SrCaHf2O6 (space group I-42m), -1.2% biaxial strain in the (001) plane by PBEsol => electron band mass 0.86 m0
Zr$_2$SrBaO$_6$ (space group P4/mmm, No. 123), +2.4% [001] uniaxial strain, lateral dimensions fixed by PBEsol => elastic strain energy 7.580 meV/atom, uniaxial stress σ (positive in tension) 7.026 GPa
YRbOTe (space group Pmm2, No. 25), -0.75% (001) biaxial strain by PBE => lowest zone-center optical phonon frequency (negative if imaginary) 48.81 cm⁻¹
NbTaAsP (space group Imm2, No. 44), -0.5% (100) biaxial strain by SevenNet-0 (machine-learned potential) => volume 16.9 Å3/atom